- m-phase ZrO2 (P21/c) with a cerium content of 9.38% of all cations, no applied stress, one SQS realization with cell contents Zr29Ce3O64: r²SCAN+rVV10 (remark: not checked against measurements) Hill bulk modulus 147 GPa, Hill shear modulus 82 GPa
- reaction Si2H6* → 2 SiH3* on Si-terminated C54-TiSi2(111): harmonic transition-state theory on optB88-vdW//rev-vdW-DF2 (remark: the same calculation in rev-vdW-DF2 missed its lab check on barriers; no saddle, as the path falls straight to the products) log10 of the forward rate constant in s⁻¹ (200 °C) 7.0, log10 of the forward rate constant in s⁻¹ (300 °C) 7.7, log10 of the forward rate constant in s⁻¹ (400 °C) 8.2, log10 of the backward rate constant in s⁻¹ (300 °C, per site at unit coverages) 6.1, log10 of the reaction probability per collision from the gas (300 °C) -3.9
- beryllium substituting for aluminum at the 180-degree domain wall on (11-20) in wurtzite AlN, IDB in the armchair configuration, defect charge q = -1, DW area of 107 Å² per defect: r²SCAN+rVV10 (remark: not checked against measurements; uncorrected for its images' field, which can attract the wall) binding energy to the wall (positive if they attract) 0.127 eV, size of its energy difference between the two domains 0.000 eV
- H2* on O-precovered Mo(321), 10.8 O nm⁻², 1.11 nm² surface supercell: rev-vdW-DF2 (remark: this method missed its lab check on clean surfaces; it may split as it lands; it binds differently on the clean surface) change in adsorption energy from the clean surface (positive if weaker) 0.08 eV
- the reaction Ta(HBr)NBr2* → TaNBr2* + HBr* on N-terminated ε-TaN(10-11): optB88-vdW//rev-vdW-DF2 (remark: this method puts whole depositions too far uphill) reaction energy (each species adsorbed separately) -0.72 eV
- the gas-phase reaction WF6 + cyclo[NHSiH2NHSiH2] → W(cyclo[NSiH2NHSiH2])F5 + HF, second reactant: a molecular model of a silazane ring of two Si; surface modeled: silicon nitride: transition-state theory with Eckart tunneling on PBE0-D3(BJ)//ωB97X-D3(BJ) (remark: not checked against measurements; a structure keeps a stray imaginary mode) log10 of the rate constant in cm³ molecule⁻¹ s⁻¹ (100 °C, high-pressure limit) -26.0, log10 of the rate constant in cm³ molecule⁻¹ s⁻¹ (200 °C, high-pressure limit) -23.6, log10 of the rate constant in cm³ molecule⁻¹ s⁻¹ (300 °C, high-pressure limit) -22.0, log10 of the rate constant in cm³ molecule⁻¹ s⁻¹ (400 °C, high-pressure limit) -20.9
- atomic Ti adsorbed on Si-terminated TiSi(210) (axes b < c < a): RPBE//rev-vdW-DF2 (remark: the same calculation in rev-vdW-DF2 missed its lab check) formation energy (against Ti(s)) 1.08 eV
- MoSi2 (I4/mmm), C11b structure, in uniaxial strain normal to (100), lateral lattice held: r2SCAN stiffness of the softest long-wavelength acoustic wave (at 12% tensile strain) 102.8 GPa, stiffness of the softest long-wavelength acoustic wave (at 15% tensile strain) 81.7 GPa